DFT results

r²SCAN+U predicts that a V_B^× center in rhombohedral Sr6YCr(BO3)6 [R-3, No. 148] (in the boron-rich limit) has a change in total magnetization of -1 μB. HSE gives F on O's site in La4Bi2O9 [P1] (site 1a at 0.17 0.6 0.58) a trap level Et − Ev (+/−) of 2.55 eV and a trap depth Ec − Et (+/−) of 1.06 eV. r²SCAN with HSE06 band edges predicts that a P_Si center in tetragonal La4Si2O7S3 [I41/amd, No. 141] (remark: further charges may be stable) has a trap level Et − Ev (+/−) of 3.05 eV and a trap depth Ec − Et (+/−) of 0.69 eV. r²SCAN+rVV10 with HSE06 band edges gives a Br_S center in monoclinic zirconium trisulfide [P21/m, No. 11] (crystallographic site 2e, x/a = 0.74, y/b = 0.25, z/c = 0.45) a trap level Et − Ev (+/0) of 1.86 eV and a trap depth Ec − Et (+/0) of 0.12 eV. r²SCAN+rVV10 gives Pd5SnSe2 [I4/mmm] a layer strain upon isolation from the bulk of 0.0 %, a centre-to-centre layer separation in the crystal of 9.12 Å and a closest atomic contact between neighboring layers of 3.51 Å. r²SCAN with HSE06 band edges gives a W_V center in monoclinic strontium metavanadate [C2/m, No. 12] (remark: further charges may be stable; The perfect crystal gains by a distortion that a defect or a carrier set off in another calculation, so it is probably unstable at 0 K, and these numbers are for the undistorted form) a full width at half maximum of the emission band at 300 K for hole capture at charge 0 of 0.59 eV. HSE predicts that a V_Si center in trigonal AlSiSe3 [P-31m, No. 162] (remark: further charges may be stable) has a trap level Et − Ev (0/2−) of 1.28 eV and a trap depth Ec − Et (0/2−) of 1.23 eV. HSE predicts that a Mg_Sb center in triclinic Sb2S6O21 [P-1, No. 2] (Wyck. 2i, x/a = 0.24, y/b = 0.08, z/c = 0.74) (remark: further charges may be stable) has a trap level Et − Ev (0/−) of 0.83 eV and a trap depth Ec − Et (0/−) of 5.15 eV.